Calculated properties

ScCo₄Zn [F4̄3m, No. 216] was studied in DFT-r2SCAN, where its magnetization M equals 0.97 μB/atom.